At the rev-vdW-DF2 level, an adlayer of NO on Al-terminated Al3Ta(110) (1.4 nm² cell) (remark: not checked against measurements; the surface itself rearranges; at best metastable in rev-vdW-DF2) shows an average binding energy per adsorbate at 5.7 per nm², with negative meaning bound of -2.48 eV.
At the optB88-vdW//rev-vdW-DF2 level, the CO adsorbate layer on the Si termination of hexagonal MoSi₂(10-11) (supercell area of 1.07 nm²) (remark: not checked against measurements) shows an average binding energy per adsorbate at 0.9 per nm², with negative meaning bound of -1.34 eV, an average binding energy per adsorbate at 3.7 per nm², with negative meaning bound of -1.09 eV, an average binding energy per adsorbate at 5.6 per nm², with negative meaning bound of -0.96 eV, an average binding energy per adsorbate at 7.5 per nm², with negative meaning bound of -0.85 eV and an average binding energy per adsorbate at 9.4 per nm², with negative meaning bound of -0.75 eV.
At the r2SCAN+rVV10//rev-vdW-DF2 level, Rh(111) slab with a CH₂CHCHCH₂ adsorbate layer (supercell area of 1.01 nm²) (remark: at best metastable in rev-vdW-DF2; a forced packing, past saturation; the slab's lower magnetic state isn't used) shows an average binding energy per adsorbate at 5.0 per nm², with negative meaning bound of -1.13 eV.
At the optB88-vdW//rev-vdW-DF2 level, an adlayer of AlCl on Mo(110) (1.12 nm² cell) (remark: not checked against measurements; lies above a mixture of thinner and denser layers in rev-vdW-DF2) shows an average binding energy per adsorbate at 3.6 per nm², with negative meaning bound of -2.81 eV.
According to RPBE//rev-vdW-DF2, an adlayer of tmeda on Si-terminated NiSi2(111) (1.15 nm² cell, tmeda: tetramethylethylenediamine) (remark: not checked against measurements; lies above a mixture of thinner and denser layers in rev-vdW-DF2) has an average binding energy per adsorbate at 1.7 per nm², with negative meaning bound of 0.04 eV.
According to r2SCAN+rVV10//rev-vdW-DF2, an adlayer of tmeda on Co/Si-terminated CoSi(100) (1.17 nm² cell, tmeda: tetramethylethylenediamine) (remark: not checked against measurements; the slab's lower magnetic state isn't used) has an average binding energy per adsorbate at 0.9 per nm², with negative meaning bound of -2.29 eV, an average binding energy per adsorbate at 1.7 per nm², with negative meaning bound of -1.82 eV and an average binding energy per adsorbate at 2.6 per nm², with negative meaning bound of -1.35 eV.
At the rev-vdW-DF2 level, the CO adsorbate layer on the mixed Mo–N termination of β-Mo₂N(001) (supercell area of 1.08 nm²) (remark: not checked against measurements; the surface itself rearranges; at best metastable in rev-vdW-DF2) shows an average binding energy per adsorbate at 14.8 per nm², with negative meaning bound of -1.09 eV.
According to rev-vdW-DF2, an adlayer of iPr-dad on Ni/Si-terminated NiSi(111) (1.54 nm² cell, iPr-dad: 1,4-diisopropyl-1,4-diazabutadiene) (remark: not checked against measurements; the surface itself rearranges; a forced packing, past saturation) has an average binding energy per adsorbate at 3.2 per nm², with negative meaning bound of 0.03 eV.
At the RPBE//rev-vdW-DF2 level, Ru(10-15) slab with a CO adsorbate layer (supercell area of 1.35 nm²) (remark: a forced packing, past saturation) shows an average binding energy per adsorbate at 17.7 per nm², with negative meaning bound of -0.52 eV.
At the rev-vdW-DF2 level, Ni(111) slab with a NH₃ adsorbate layer (supercell area of 0.85 nm²) (remark: not checked against measurements) shows an average binding energy per adsorbate at 1.2 per nm², with negative meaning bound of -0.98 eV, an average binding energy per adsorbate at 2.4 per nm², with negative meaning bound of -0.87 eV, an average binding energy per adsorbate at 3.5 per nm², with negative meaning bound of -0.77 eV, an average binding energy per adsorbate at 4.7 per nm², with negative meaning bound of -0.69 eV and an average binding energy per adsorbate at 5.9 per nm², with negative meaning bound of -0.56 eV.
According to r2SCAN+rVV10//rev-vdW-DF2, the N(CH₃)₃ adlayer on the Al-terminated Al₃Ti(110) surface (supercell area of 1.4 nm²) (remark: not checked against measurements; at best metastable in rev-vdW-DF2) has an average binding energy per adsorbate at 2.9 per nm², with negative meaning bound of -0.83 eV.
According to optB88-vdW//rev-vdW-DF2, an adlayer of tmeda on Al/Co-terminated CoAl(110) (1.6 nm² cell, tmeda: tetramethylethylenediamine) (remark: not checked against measurements) has an average binding energy per adsorbate at 0.6 per nm², with negative meaning bound of -1.56 eV, an average binding energy per adsorbate at 1.3 per nm², with negative meaning bound of -1.45 eV and an average binding energy per adsorbate at 1.9 per nm², with negative meaning bound of -1.23 eV.
At the r2SCAN+rVV10//rev-vdW-DF2 level, an adlayer of NH3 on Si-terminated IrSi(011) (axes b < a < c) (1.57 nm² cell) (remark: not checked against measurements) shows an average binding energy per adsorbate at 0.6 per nm², with negative meaning bound of -1.49 eV, an average binding energy per adsorbate at 2.5 per nm², with negative meaning bound of -1.29 eV and an average binding energy per adsorbate at 3.8 per nm², with negative meaning bound of -1.04 eV.
At the RPBE//rev-vdW-DF2 level, adsorbed CH₃ on the Al/Sc-terminated (111) surface of Al₃Sc (supercell area of 1.16 nm²) (remark: not checked against measurements; at best metastable in rev-vdW-DF2; a forced packing, past saturation) shows an average binding energy per adsorbate at 11.2 per nm², with negative meaning bound of -0.90 eV.
According to r2SCAN+rVV10//rev-vdW-DF2, adsorbed CO on the Ru/Si-terminated (110) surface of CsCl-type RuSi (supercell area of 0.97 nm²) (remark: not checked against measurements) has an average binding energy per adsorbate at 1.0 per nm², with negative meaning bound of -1.87 eV, an average binding energy per adsorbate at 4.1 per nm², with negative meaning bound of -1.80 eV, an average binding energy per adsorbate at 6.2 per nm², with negative meaning bound of -1.73 eV, an average binding energy per adsorbate at 8.2 per nm², with negative meaning bound of -1.67 eV, an average binding energy per adsorbate at 9.3 per nm², with negative meaning bound of -1.49 eV and an average binding energy per adsorbate at 10.3 per nm², with negative meaning bound of -1.34 eV.
At the r2SCAN+rVV10//rev-vdW-DF2 level, an adlayer of NO on Si-terminated PtSi(011) (axes b < a < c) (supercell area of 1.58 nm²) (remark: not checked against measurements) shows an average binding energy per adsorbate at 0.6 per nm², with negative meaning bound of -1.50 eV, an average binding energy per adsorbate at 2.5 per nm², with negative meaning bound of -1.49 eV, an average binding energy per adsorbate at 3.8 per nm², with negative meaning bound of -1.49 eV and an average binding energy per adsorbate at 5.1 per nm², with negative meaning bound of -1.48 eV.
According to optB88-vdW//rev-vdW-DF2, an adlayer of AlCl on Al/Ir-terminated IrAl(110) (1.02 nm² cell) (remark: not checked against measurements; the surface itself rearranges; a forced packing, past saturation) has an average binding energy per adsorbate at 10.8 per nm², with negative meaning bound of -2.29 eV.
At the RPBE//rev-vdW-DF2 level, an adlayer of NH3 on Si-terminated HfSi(210) (axes b < c < a) (1.07 nm² cell) (remark: not checked against measurements) shows an average binding energy per adsorbate at 0.9 per nm², with negative meaning bound of -0.89 eV, an average binding energy per adsorbate at 1.9 per nm², with negative meaning bound of -0.83 eV, an average binding energy per adsorbate at 2.8 per nm², with negative meaning bound of -0.76 eV, an average binding energy per adsorbate at 3.7 per nm², with negative meaning bound of -0.71 eV, an average binding energy per adsorbate at 4.7 per nm², with negative meaning bound of -0.52 eV and an average binding energy per adsorbate at 5.6 per nm², with negative meaning bound of -0.40 eV.
At the optB88-vdW//rev-vdW-DF2 level, the CH₃ adlayer on the Si-terminated NbSi₂(10-12) surface (supercell area of 1.53 nm²) (remark: not checked against measurements; the surface itself rearranges; may be far too high, as forms that rebuild the surface were set aside) shows an average binding energy per adsorbate at 9.8 per nm², with negative meaning bound of -2.02 eV.
According to RPBE//rev-vdW-DF2, an adlayer of NH3 on Ir(111) (1.03 nm² cell) (remark: at best metastable in rev-vdW-DF2) has an average binding energy per adsorbate at 6.8 per nm², with negative meaning bound of -0.04 eV.
According to RPBE//rev-vdW-DF2, Co(0001) slab with an AlCl adsorbate layer (supercell area of 0.85 nm²) (remark: not checked against measurements; lies above a mixture of thinner and denser layers in rev-vdW-DF2) has an average binding energy per adsorbate at 3.5 per nm², with negative meaning bound of -2.13 eV and an average binding energy per adsorbate at 4.7 per nm², with negative meaning bound of -2.17 eV.
At the rev-vdW-DF2 level, a layer of adsorbed COD on the Pt(111) slab (1.69 nm² cell, cod: 1,5-cyclooctadiene) (remark: not checked against measurements; lies above a mixture of thinner and denser layers in rev-vdW-DF2) shows an average binding energy per adsorbate at 2.4 per nm², with negative meaning bound of -1.91 eV.
At the RPBE//rev-vdW-DF2 level, an adlayer of NO on Si/Ti-terminated C54-TiSi2(131) (axes a < b < c) (1.11 nm² cell) (remark: not checked against measurements; lies above a mixture of thinner and denser layers in rev-vdW-DF2) shows an average binding energy per adsorbate at 4.5 per nm², with negative meaning bound of -2.25 eV.
At the optB88-vdW//rev-vdW-DF2 level, an adlayer of tmeda on Si-terminated CoSi2(111) (1.12 nm² cell, tmeda: tetramethylethylenediamine) (remark: not checked against measurements) shows an average binding energy per adsorbate at 0.9 per nm², with negative meaning bound of -1.70 eV, an average binding energy per adsorbate at 1.8 per nm², with negative meaning bound of -1.44 eV and an average binding energy per adsorbate at 2.7 per nm², with negative meaning bound of -1.42 eV.
At the RPBE//rev-vdW-DF2 level, an adlayer of vtms on Cu(111) (1.41 nm² cell, vtms: vinyltrimethylsilane, SiC5H12) (remark: not checked against measurements) shows an average binding energy per adsorbate at 0.7 per nm², with negative meaning bound of 0.57 eV, an average binding energy per adsorbate at 1.4 per nm², with negative meaning bound of 0.60 eV and an average binding energy per adsorbate at 2.1 per nm², with negative meaning bound of 0.69 eV.
According to optB88-vdW//rev-vdW-DF2, an adlayer of PF3 on Si-terminated Mo5Si3(110) (1.01 nm² cell) (remark: not checked against measurements) has an average binding energy per adsorbate at 1.0 per nm², with negative meaning bound of -1.23 eV, an average binding energy per adsorbate at 2.0 per nm², with negative meaning bound of -1.24 eV, an average binding energy per adsorbate at 3.0 per nm², with negative meaning bound of -1.24 eV and an average binding energy per adsorbate at 4.0 per nm², with negative meaning bound of -0.98 eV.
At the r2SCAN+rVV10//rev-vdW-DF2 level, a layer of CH₃ adsorbed on the silicon-terminated (021) face of ZrSi₂ (indexed with c < a < b) (supercell area of 0.92 nm²) (remark: not checked against measurements; the surface itself rearranges) shows an average binding energy per adsorbate at 8.7 per nm², with negative meaning bound of -2.09 eV.
According to RPBE//rev-vdW-DF2, CH₃ adsorbed on Si-terminated tetragonal WSi₂(112) (supercell area of 1.24 nm²) (remark: not checked against measurements; the surface itself rearranges; at best metastable in rev-vdW-DF2) has an average binding energy per adsorbate at 11.3 per nm², with negative meaning bound of -1.16 eV.
At the RPBE//rev-vdW-DF2 level, adsorbed AlCl on the Al/Ni-terminated (110) surface of NiAl (supercell area of 0.94 nm²) (remark: not checked against measurements) shows an average binding energy per adsorbate at 1.1 per nm², with negative meaning bound of -2.01 eV, an average binding energy per adsorbate at 6.4 per nm², with negative meaning bound of -1.94 eV, an average binding energy per adsorbate at 7.5 per nm², with negative meaning bound of -1.92 eV, an average binding energy per adsorbate at 8.5 per nm², with negative meaning bound of -1.82 eV, an average binding energy per adsorbate at 9.6 per nm², with negative meaning bound of -1.67 eV and an average binding energy per adsorbate at 10.7 per nm², with negative meaning bound of -1.41 eV.
At the r2SCAN+rVV10//rev-vdW-DF2 level, adsorbed NO on the N/Ti-terminated (100) surface of TiN (supercell area of 1.07 nm²) (remark: not checked against measurements; a forced packing, past saturation) shows an average binding energy per adsorbate at 17.7 per nm², with negative meaning bound of -1.15 eV.
At the optB88-vdW//rev-vdW-DF2 level, adsorbed CO on the Al/Rh-terminated (110) surface of RhAl (supercell area of 1.01 nm²) (remark: not checked against measurements; a forced packing, past saturation) shows an average binding energy per adsorbate at 12.9 per nm², with negative meaning bound of -0.95 eV, an average binding energy per adsorbate at 13.8 per nm², with negative meaning bound of -0.82 eV and an average binding energy per adsorbate at 15.8 per nm², with negative meaning bound of -0.61 eV.
At the RPBE//rev-vdW-DF2 level, Si-terminated MnP-type RhSi(011) with an adlayer of C₂H₄ (axes b < a < c) (supercell area of 1.58 nm²) (remark: not checked against measurements) shows an average binding energy per adsorbate at 0.6 per nm², with negative meaning bound of -0.53 eV, an average binding energy per adsorbate at 4.4 per nm², with negative meaning bound of -0.25 eV and an average binding energy per adsorbate at 5.1 per nm², with negative meaning bound of -0.26 eV.